Q: What does r2SCAN on r2SCAN+rVV10 geometries give for an isolated slab of 6 cation layers cleaved from bulk rutile TiO2 (P42/mnm) along the (110) plane (p(2×1), clean surfaces, 2 substitutional Nd at Ti sites with 1 O vacancy per 38 Å² cell, dopants in the surface cation layer) (remark: the same calculation in r2SCAN+rVV10 missed its lab check)?
A: The segregation energy from the film center, negative if favorable is -0.234 eV per Nd.